Calculated properties

harmonic transition-state theory on r2SCAN+rVV10//rev-vdW-DF2 predicts that the reaction Si2H6* → SiH3SiH2* + H* on Si-terminated CoSi2(111) precovered with 2.7 Me-amd per nm² (1.49 nm² cell, Me-amd: N,N'-dimethylacetamidinate) (remark: the same calculation in rev-vdW-DF2 missed its lab check on clean surfaces' barriers; the layer rearranges into a lower form than its reference; the layer rearranges into a higher form than its reference, and a lower one may exist; the layer has a lower arrangement that the search missed) has a log10 of the site-normalized backward rate constant in s⁻¹ at unit coverages, 300 °C of 2.2.

harmonic transition-state theory on rev-vdW-DF2 predicts that the reaction MoHCp2* → MoH(Cp)* + (Cp)* on Mo(111) (remark: this method missed its lab check on barriers) has a log10 of the site-normalized backward rate constant in s⁻¹ at unit coverages, 300 °C of 4.6.